Q: What does DFT-r2SCAN give for the (107) surface of Sr7Bi2F10 in I4/mmm?
A: The surface energy σ is 0.53 J/m^2.

Q: What does Boltzmann equation in r2SCAN give for trigonal As2CuYZn in P3m1, no. 156 (temperature: 300)?
A: The directionally averaged lattice thermal conductivity κL at room temperature from the r2SCAN phonon BTE is 3.30 W/mK, the minimum over directions of the lattice thermal conductivity κl at room temperature from r2SCAN Boltzmann transport is 1.55 W/mK, the r2SCAN Boltzmann-transport lattice thermal conductivity anisotropy (highest/lowest direction) at room temperature is 2.70, the mean fractional phonon linewidth at room temperature from r²SCAN Boltzmann transport calculations is 3.75 % and the coherence fraction κC/(κP + κC) at room temperature from r2SCAN BTE calculations is 4.73 %.

Q: What does r2SCAN+U give for monoclinic AlBi2FeO6 in Pc, no. 7?
A: The total magnetic moment per atom is 0.00 Bohr magnetons per atom.

Task: estimate the Boltzmann equation in PET-MAD, on a structure that the potential relaxed and DFT didn't result for orthorhombic Se2Sn3Te in Pnma, no. 62 (temperature: 300).
Answer: phonon mean-free-path at a normalised accumulated thermal conductivity of 0.5 at room temperature (Peierls–Boltzmann equation, ML interatomic potential) 12.4 nm